[SevenNet-0 (machine-learned potential)] CaZn (Cmcm), neutral Zn vacancy, 24-atom cell, Ca-rich (remark: doubtful: it relaxed to a cell whose proportions differ from the given one's by over 8%): ΔEf = 0.13 eV